DFT results

compound & space group & functional & electronic DOS in a window of about ±0.4 eV centered on the Fermi energy [states/eV per atom] \\
\hline
Bi3 Ga1 O1 & Pm-3m, #221 & rev-vdW-DF2 & 0.733 \\